First-principles data

formula & system & functional & remark & result \\
\hline
dehydrated a-SiO2 (1.4 free OH nm⁻², strained and exposed Si) & reaction SiH3Me → SiH2Me* + H* (opening one of the surface's Si-O bonds; SiH3Me = methylsilane), cell footprint 1.45 nm², gas pressure set to 10 Pa & transition-state theory on HSE06-D3(BJ)//r²SCAN+rVV10 & r2SCAN+rVV10 missed its lab check on sticking probabilities; one patch of a glass that a learned potential made; the product can fall back, so it assumes a further step that takes 1 s; the slab has a lower form & lg(r_net / s⁻¹) per site, competing pathways excluded, T = 150 °C 1.5; lg(r_net / s⁻¹) per site, competing pathways excluded, T = 250 °C 1.2; lg(r_net / s⁻¹) per site, competing pathways excluded, T = 350 °C 0.9; lg(r_net / s⁻¹) per site, competing pathways excluded, T = 450 °C -0.4 \\
a-Al2O3 slab with 7.2 surface OH per nm² & reaction Mo(C6H6)2 → Mo(C6H6)* + C6H6 at a full inhibitor layer of bis(dimethylamino)dimethylsilane (bound by SiMe2(NMe2)2 + H* → SiC4H12N* + C2H7N; 1.8 per nm²), less one molecule per cell,, cell footprint 1.11 nm², gas pressure set to 10 Pa & transition-state theory on optB88-vdW//r²SCAN+rVV10 & not checked against measurements; a structure isn't fully relaxed; from a constrained structure, not a true saddle; one patch of a glass that a learned potential made; the slab has a lower form; the true top may be higher; with estimated vibrations & lg(r_net / s⁻¹) per site, competing pathways excluded, T = 150 °C -16.5; lg(r_net / s⁻¹) per site, competing pathways excluded, T = 250 °C -11.8; lg(r_net / s⁻¹) per site, competing pathways excluded, T = 350 °C -9.4 \\
bare C54-TiSi2(001) slab & reaction Hf(NMe2)4 → Hf(NMe2)3* + NMe2* (Hf(NMe2)4 = tetrakis(dimethylamido)hafnium) at a full inhibitor layer of acetylacetone (enol) (bound by Hacac → C5H7O2* + H*; 2.6 per nm²), cell footprint 1.57 nm², gas pressure set to 10 Pa & transition-state theory on r²SCAN+rVV10 & not checked against measurements; no saddle was found; the product can fall back, so it assumes a further step that takes 1 s; the products lie above the transition state; the slab has a lower form; with estimated vibrations & lg(r_net / s⁻¹) per site, competing pathways excluded, T = 150 °C -46.9; lg(r_net / s⁻¹) per site, competing pathways excluded, T = 250 °C -41.5; lg(r_net / s⁻¹) per site, competing pathways excluded, T = 350 °C -37.9 \\
Si(100)-(2×1) with two H per dimer, one on each dimer atom & reaction MoOF4 → MoOF4* (in which the surface's Si-H bond parts), cell footprint 1.18 nm², gas pressure set to 10 Pa & transition-state theory on optB88-vdW//r²SCAN+rVV10 & r2SCAN+rVV10 missed its lab check on sticking probabilities; a higher saddle may lie on the way; a spin crossing wasn't calculated; an electron probably moves on adsorption; its electronic state is in doubt; other bonds change too; the path was followed in a higher electronic state; with estimated vibrations & lg(r_net / s⁻¹) per site, competing pathways excluded, T = 150 °C -8.7; lg(r_net / s⁻¹) per site, competing pathways excluded, T = 250 °C -7.0; lg(r_net / s⁻¹) per site, competing pathways excluded, T = 350 °C -6.4; lg(r_net / s⁻¹) per site, competing pathways excluded, T = 450 °C -7.1 \\
NH2/NH-terminated amorphous Si3N4 (4.3 NH2/nm², 4.3 NH/nm²) & reaction [C2H2N3]* + HfCl4 → Cl* + [C2H2N3]HfCl3 at a full inhibitor layer of 1,2,4-triazole (bound by triazole + NH2* → C2H2N3* + NH3; 3.4 per nm²), cell footprint 1.16 nm², gas pressure set to 10 Pa & transition-state theory on ωB97M-V//r²SCAN+rVV10 & not checked against measurements; its edge-sharing tetrahedra may be unusually reactive; one patch of a glass that a learned potential made; the slab has a lower form; with estimated vibrations & lg(r_net / s⁻¹) per site, competing pathways excluded, T = 150 °C -15.5; lg(r_net / s⁻¹) per site, competing pathways excluded, T = 250 °C -10.1; lg(r_net / s⁻¹) per site, competing pathways excluded, T = 350 °C -6.5 \\
clean (100)-oriented TiN surface & reaction [C5H7O2]* + Mo(NtBu)2(NMe2)2 → NMe2* + [C5H7O2]Mo(NtBu)2(NMe2)* (Mo(NtBu)2(NMe2)2 = bis(tert-butylimido)bis(dimethylamido)molybdenum) at a full inhibitor layer of acetylacetone (enol) (bound by Hacac → C5H7O2* + ½ H2; 3.4 per nm²), cell footprint 1.78 nm², gas pressure set to 10 Pa & transition-state theory on r²SCAN+rVV10 & not checked against measurements; from a constrained structure, not a true saddle; its electronic state is in doubt; the final products' energy is unknown; with estimated vibrations & lg(r_net / s⁻¹) per site, competing pathways excluded, T = 150 °C -57.8; lg(r_net / s⁻¹) per site, competing pathways excluded, T = 250 °C -48.1; lg(r_net / s⁻¹) per site, competing pathways excluded, T = 350 °C -41.5 \\
bare Cu(111) slab & reaction HBpin → C6H12BO2* + H* (by C-H scission; HBpin = pinacolborane), cell footprint 0.88 nm², gas pressure set to 10 Pa & transition-state theory on r²SCAN+rVV10 & this method missed its lab check on sticking probabilities; assumes that the H is carried off; with estimated vibrations & lg(r_net / s⁻¹) per site, competing pathways excluded, T = 150 °C -6.7; lg(r_net / s⁻¹) per site, competing pathways excluded, T = 250 °C -5.3; lg(r_net / s⁻¹) per site, competing pathways excluded, T = 350 °C -4.3; lg(r_net / s⁻¹) per site, competing pathways excluded, T = 450 °C -3.6 \\
bare W(110) slab & reaction SiPh(OMe)3 → SiPh(OMe)2* + OMe* (SiPh(OMe)3 = trimethoxy(phenyl)silane), cell footprint 1.13 nm², gas pressure set to 10 Pa & transition-state theory on optB88-vdW//r²SCAN+rVV10 & r2SCAN+rVV10 missed its lab check on sticking probabilities; crowded by its periodic images; the product can fall back, so it assumes a further step that takes 1 s & lg(r_net / s⁻¹) per site, competing pathways excluded, T = 150 °C 2.2; lg(r_net / s⁻¹) per site, competing pathways excluded, T = 250 °C 1.7; lg(r_net / s⁻¹) per site, competing pathways excluded, T = 350 °C 1.3; lg(r_net / s⁻¹) per site, competing pathways excluded, T = 450 °C 1.1 \\
wurtzite-type CoO(0001) surface with a bridging OH coverage of 5.7 nm⁻² (model of the native oxide of Co) & reaction Ru(tmm)(CO)3 → Ru(tmm)(CO)2* + CO (Ru(tmm)(CO)3 = tricarbonyl(trimethylenemethane)ruthenium) at a full inhibitor layer of acetylacetone (enol) (bound by Hacac + OH* → C5H7O2* + H2O; 2.8 per nm²), less one molecule per cell,, cell footprint 1.40 nm², gas pressure set to 10 Pa & transition-state theory on optB88-vdW//r²SCAN+rVV10 & not checked against measurements; from a constrained structure, not a true saddle; this method nearly closes the oxide's gap; with estimated vibrations & lg(r_net / s⁻¹) per site, competing pathways excluded, T = 150 °C -11.6; lg(r_net / s⁻¹) per site, competing pathways excluded, T = 250 °C -9.5; lg(r_net / s⁻¹) per site, competing pathways excluded, T = 350 °C -8.1 \\
a-HfO2 slab with 6.7 surface OH per nm² & reaction O-H* + AlMe2(OiPr) → O-AlMe2* + iPrOH (AlMe2(OiPr) = isopropoxodimethylaluminium), cell footprint 1.19 nm², gas pressure set to 10 Pa & transition-state theory on HSE06-D3(BJ)//r²SCAN+rVV10 & r2SCAN+rVV10 missed its lab check on sticking probabilities; includes a rearrangement of the surface; one patch of a glass that a learned potential made & lg(r_net / s⁻¹) per site, competing pathways excluded, T = 150 °C 4.4; lg(r_net / s⁻¹) per site, competing pathways excluded, T = 250 °C 4.3; lg(r_net / s⁻¹) per site, competing pathways excluded, T = 350 °C 4.3; lg(r_net / s⁻¹) per site, competing pathways excluded, T = 450 °C 4.3 \\
hydroxylated monoclinic ZrO2(-111), with 4.5 bridging OH per nm² & reaction O-H* + Ru(tmm)(CO)3 → O-Ru(CO)3(tmm·H)* (Ru(tmm)(CO)3 = tricarbonyl(trimethylenemethane)ruthenium) at a full inhibitor layer of butanal (bound by butanal + H* → C4H9O*; 3.0 per nm²), 1.33 nm² cell, gas at 10 Pa & transition-state theory on rev-vdW-DF2//r²SCAN+rVV10 & not checked against measurements; from a constrained structure, not a true saddle; the product can fall back, so it assumes a further step that takes 1 s; the true top may be higher; with estimated vibrations & lg(r_net / s⁻¹) per site, competing pathways excluded, T = 150 °C -27.1; lg(r_net / s⁻¹) per site, competing pathways excluded, T = 250 °C -24.5; lg(r_net / s⁻¹) per site, competing pathways excluded, T = 350 °C -22.7 \\
bare Mo(110) slab & reaction Mo(C6H6)2 → C12H11Mo* + H* (by C-H scission) at a full inhibitor layer of acetylacetone (enol) (bound by Hacac → C5H7O2* + ½ H2; 3.3 per nm²), less one molecule per cell,, cell footprint 1.54 nm², gas pressure set to 10 Pa & transition-state theory on r²SCAN+rVV10 & not checked against measurements; a spectator ligand has slipped on or left its metal; a structure isn't fully relaxed; assumes that the H is carried off; from a constrained structure, not a true saddle; with estimated vibrations & lg(r_net / s⁻¹) per site, competing pathways excluded, T = 150 °C -16.8; lg(r_net / s⁻¹) per site, competing pathways excluded, T = 250 °C -13.8; lg(r_net / s⁻¹) per site, competing pathways excluded, T = 350 °C -11.7 \\
amorphous-like RuO2 layer on Ru(0001) with 3.8 surface OH per nm² (modelling Ru's native oxide) & reaction MoCl5 → MoCl4* + Cl* at a full inhibitor layer of acetic acid (bound by AcOH + OH* → C2H3O2* + H2O; 3.8 per nm²), less one molecule per cell,, cell footprint 1.57 nm², gas pressure set to 10 Pa & transition-state theory on r²SCAN+rVV10 & not checked against measurements; one patch of a glass that a learned potential made; the product can fall back, so it assumes a further step that takes 1 s; the reference layer relaxed to a lower form; with estimated vibrations & lg(r_net / s⁻¹) per site, competing pathways excluded, T = 250 °C 0.5; lg(r_net / s⁻¹) per site, competing pathways excluded, T = 400 °C -0.1; lg(r_net / s⁻¹) per site, competing pathways excluded, T = 550 °C -2.6 \\
bare Ru(0001) & reaction Ru(EtCp)(dmpd) → C14H19Ru* + H* (by C-H scission; Ru(EtCp)(dmpd) = (2,4-dimethylpentadienyl)(ethylcyclopentadienyl)ruthenium) at a full inhibitor layer of 3-hexyne (bound by hexyne → C6H9* + ½ H2; 3.2 per nm²), 1.57 nm² cell, gas at 10 Pa & transition-state theory on r²SCAN+rVV10 & not checked against measurements; a product has no bond to the surface, and might desorb; assumes that the H is carried off; with estimated vibrations & lg(r_net / s⁻¹) per site, competing pathways excluded, T = 150 °C -17.2; lg(r_net / s⁻¹) per site, competing pathways excluded, T = 250 °C -14.1; lg(r_net / s⁻¹) per site, competing pathways excluded, T = 350 °C -12.0 \\
AlN(0001), with NH2 on three in four of the top Al atoms and NH3 on the rest & reaction NH2* + aniline → NHPh* + NH3, 1.00 nm² cell, gas at 10 Pa & transition-state theory on HSE06-D3(BJ)//r²SCAN+rVV10 & r2SCAN+rVV10 missed its lab check on sticking probabilities; a higher saddle may lie on the way; other bonds change too; the polar slab has an unscreened field; the saddle may be that of another motion & lg(r_net / s⁻¹) per site, competing pathways excluded, T = 150 °C -16.6; lg(r_net / s⁻¹) per site, competing pathways excluded, T = 250 °C -13.6; lg(r_net / s⁻¹) per site, competing pathways excluded, T = 350 °C -11.5; lg(r_net / s⁻¹) per site, competing pathways excluded, T = 450 °C -9.9 \\
a-Ta2O5 slab with 4.7 surface OH per nm² & reaction O-H* + HfCp(NMe2)3 → O-Hf(C5H5)(NMe2)2* + HNMe2 (HfCp(NMe2)3 = (cyclopentadienyl)tris(dimethylamido)hafnium), cell footprint 1.27 nm², gas pressure set to 10 Pa & transition-state theory on HSE06-D3(BJ)//r²SCAN+rVV10 & r2SCAN+rVV10 missed its lab check on sticking probabilities; an upper limit; no saddle was found; one patch of a glass that a learned potential made; the slab has a lower form & lg(r_net / s⁻¹) per site, competing pathways excluded, T = 150 °C 4.1; lg(r_net / s⁻¹) per site, competing pathways excluded, T = 250 °C 4.1; lg(r_net / s⁻¹) per site, competing pathways excluded, T = 350 °C 4.0; lg(r_net / s⁻¹) per site, competing pathways excluded, T = 450 °C 4.0 \\
amorphous MoO3 with 4.1 OH per nm² (a model of molybdenum's native oxide) & reaction Si(nPr)(OMe)3 → Si(nPr)(OMe)2* + OMe* (Si(nPr)(OMe)3 = trimethoxy(propyl)silane), 1.46 nm² cell, gas at 10 Pa & transition-state theory on HSE06-D3(BJ)//r²SCAN+rVV10 & r2SCAN+rVV10 missed its lab check on sticking probabilities; from a constrained structure, not a true saddle; one patch of a glass that a learned potential made; the product can fall back, so it assumes a further step that takes 1 s; with estimated vibrations & lg(r_net / s⁻¹) per site, competing pathways excluded, T = 150 °C -3.2; lg(r_net / s⁻¹) per site, competing pathways excluded, T = 250 °C -3.8; lg(r_net / s⁻¹) per site, competing pathways excluded, T = 350 °C -5.7; lg(r_net / s⁻¹) per site, competing pathways excluded, T = 450 °C -7.1 \\